Within DFT-r2SCAN, Ta3C2Si [#194] (-0.5% biaxial strain in the (0001) plane) is found to have a theoretical band gap of 0.0 eV.
3R-MoS2 [#160] (+1.5% shear strain between [0001] and [11-20]) was studied in HSE06@PBE, where its theoretical band gap equals 1.2 eV.
A sheet of MgCdCl4 (+4% uniaxial strain in its plane, at right angles to a shortest lattice vector) was studied in DFT-HSE06, where its theoretical band gap equals 5.7 eV.
La5YO9 [#8] was studied in DFT-PBEsol, where its theoretical band gap equals 3.8 eV.
Within PBE+D3, HgZnSe2 [#156] (+1% biaxial strain in the (0001) plane) is found to have a theoretical band gap of 0.0 eV.
Within GW (G₀W₀@PBE), BiSbSeTe2 [#160] (+3.6% biaxial strain in the (0001) plane) (remark: doubtful: the step to a band edge, which was taken from another method's bands, may not hold here) is found to have a theoretical band gap of 0.0 eV.
Ge5Si9 [Imm2] was studied in GFN1-xTB (tight binding) (remark: doubtful: the gap is so narrow that the bands may be crossed or inverted), where its theoretical band gap equals 0.1 eV.
Within DFT-r2SCAN, Ti3Mo3SiGe2 [#189] is found to have a theoretical band gap of 0.0 eV.